r²SCAN gives ScIn2AlN4 (C2/m) a reciprocal of the direction-averaged inverse hole effective mass of 0.501 m_e.

HSE gives Ba2SrCaBi2Br2 (R3m) a theoretical band gap E_g of 2.3 eV.

GGA-PBEsol gives VPt3Zn2 (P4/mmm) a density of states N(E) averaged over approximately E_F ± 0.2 eV of 0.510 states/eV per atom, a modulus of rigidity (Hill average) of 91.60 GPa, a VRH Young's modulus of 241.1 GPa, a C11 of 400.9 GPa, a C12 of 103.7 GPa and a C13 of 168.9 GPa.

TM gives MgCd2Te3 (Cmc2_1) (-0.75% strain applied along the [001] axis) a theoretical band gap E_g of 1.7 eV.